At the r²SCAN level, scandium incorporated on the tantalum sublattice (next to 12 Co and 4 Ta) in TiTa<sub>3</sub>Co<sub>8</sub> (P-4m2, No. 115) (1-in-6 replacement) shows a substitution energy of -0.27 eV.

At the r²SCAN level, Sr substituting for Ba in BaSi2 (R-3m) (1 in 8) shows a substitution energy of -0.03 eV.

According to r2SCAN+D3(BJ), indium incorporated on the zinc sublattice in ordered Mg<sub>0.5</sub>Zn<sub>0.5</sub>O (P3m1, No. 156) (1-in-9 replacement) (remark: doubtful: it includes the strain energy of another functional's geometry) has a substitution energy of 1.41 eV.

At the r2SCAN+D3(BJ) level, hafnium incorporated on the aluminum sublattice in AlSb (1-in-27 replacement) (remark: doubtful: it includes the strain energy of another functional's geometry) shows a substitution energy of 1.69 eV.

At the PBEsol level, gadolinium incorporated on the yttrium sublattice in AlB2-type YB<sub>2</sub> (P6/mmm, No. 191) (1-in-18 replacement) shows a substitution energy of 0.28 eV.

At the optB88-vdW level, indium incorporated on the zinc sublattice in SrCaZnPAs (Cmc2<sub>1</sub>, No. 36) (1-in-6 replacement) (remark: doubtful: it includes the strain energy of another functional's geometry) shows a substitution energy of 1.37 eV.

At the PBEsol level, Se substituting for S in MnNi3S4 (P-43m) (1 in 16) shows a substitution energy of 0.41 eV.

According to HSE06, Nb substituting for Mo (site 1 of 3) in TiMo3Al12 (Cm) (1 in 6) has a substitution energy of -0.27 eV.

At the PBEsol level, phosphorus incorporated on the selenium sublattice (site 2 of 3) in Zn<sub>6</sub>S<sub>2</sub>Se<sub>3</sub>Te (Cm, No. 8) (1-in-9 replacement) shows a substitution energy of 1.60 eV.

At the WC level, sulfur incorporated on the phosphorus sublattice in In<sub>2</sub>GaPAs<sub>2</sub> (P1, No. 1) (1-in-6 replacement) (remark: doubtful: it includes the strain energy of another functional's geometry) shows a substitution energy of -0.18 eV.

According to LDA, gallium incorporated on the arsenic sublattice in Ti<sub>4</sub>As<sub>3</sub> (I-43d, No. 220) (1-in-12 replacement) (remark: doubtful: it includes the strain energy of another functional's geometry) has a substitution energy of 1.00 eV.

At the r²SCAN level, P substituting for Te in Cu2CdGeSe3Te (Cm) (1 in 4) shows a substitution energy of 0.49 eV.

According to MACE-MPA-0 (machine-learned potential), B substituting for N in ZrTa2N (P4/nmm) (1 in 8) has a substitution energy of 2.04 eV.

At the r2SCAN-L level, gold incorporated on the silver sublattice in Ti<sub>2</sub>AgAl<sub>3</sub> (C2/m, No. 12) (1-in-6 replacement) (remark: doubtful: it includes the strain energy of another functional's geometry) shows a substitution energy of -0.77 eV.

At the HSE06 level, selenium incorporated on the chlorine sublattice (site 1 of 2) in Cs<sub>4</sub>AuHCl<sub>2</sub> (P2/m, No. 10) (1-in-8 replacement) shows a substitution energy of 3.00 eV.

At the HSE06 level, cadmium incorporated on the copper sublattice in MgCu<sub>2</sub>SiS<sub>4</sub> (Pmn2<sub>1</sub>, No. 31) (1-in-8 replacement) (remark: doubtful: it includes the strain energy of another functional's geometry) shows a substitution energy of 2.06 eV.

According to HSE06, magnesium incorporated on the sodium sublattice in NaLiBa<sub>2</sub>H<sub>6</sub> (P4/mmm, No. 123) (1-in-4 replacement) (remark: doubtful: it includes the strain energy of another functional's geometry) has a substitution energy of 0.20 eV.

According to rVV10, Pb substituting for Al (site 1 of 2) in Ga2Al3N5 (I-4m2) (1 in 15) (remark: doubtful: it includes the strain energy of another functional's geometry) has a substitution energy of 6.29 eV.

According to optPBE-vdW, gallium incorporated on the indium sublattice (site 2 of 2) in Mg<sub>12</sub>RhIn<sub>3</sub> (P4/mmm, No. 123) (1-in-6 replacement) (remark: doubtful: it includes the strain energy of another functional's geometry) has a substitution energy of -0.02 eV.

According to r²SCAN, lead incorporated on the lanthanum sublattice in La<sub>2</sub>CuO<sub>4</sub> (Cmce, No. 64) (1-in-8 replacement) has a substitution energy of 6.31 eV.

According to HSE06, substitutional antimony in Te (Pm-3m, No. 221) (1-in-64 replacement) (remark: doubtful: it includes the strain energy of another functional's geometry) has a substitution energy of -0.05 eV.

At the r2SCAN+rVV10+SOC level, Pb substituting for Ag in Mg2AgInSe4 (Cm) (1 in 4) (remark: doubtful: it includes the strain energy of another functional's geometry) shows a substitution energy of 0.96 eV.

At the PBEsol level, vanadium incorporated on the tellurium sublattice in Fr<sub>4</sub>TeO<sub>5</sub> (I4, No. 79) (1-in-4 replacement) (remark: doubtful: the cell isn't fully relaxed) shows a substitution energy of -3.25 eV.

According to TM, gold incorporated on the iridium sublattice (site 3 of 3) in Ca<sub>2</sub>Ir<sub>5</sub>B<sub>4</sub> (Fmmm, No. 69) (1-in-15 replacement) (remark: doubtful: it includes the strain energy of another functional's geometry) has a substitution energy of 1.60 eV.